| formula | symmetry | functional | result |
|---|---|---|---|
| Co1 Ga1 Ir1 Y2 | Imm2, no. 44 | r²SCAN + SOC | MAE per unit volume 0.68 MJ/m³; E_MCA 0.41 meV per magnetic atom |
| Ir4 Ni1 | I4/m, no. 87 | r²SCAN + SOC | m_orb(Ni) for M ∥ c -0.005 μB; m_orb(Ir) for M ∥ c 0.024 μB; orbital magnetic moment of nickel with spins along the a axis 0.013 μB; orbital magnetic moment of iridium with spins along the a axis 0.029 μB |